First-principles data

At the r²SCAN level, the neutral point defect V$_\text{Hf}$ (14-fold site) in orthorhombic CoHf$_3$ [Cmcm] (24-atom cell, Co-rich) shows a formation energy of 2.76 eV. According to r²SCAN, the neutral point defect V$_\text{Cd}$ (site 2 of 2) in tetragonal Cd$_3$CaO$_4$ [P4/mmm] (32-atom cell, from the pure elements) has a formation energy of 4.90 eV.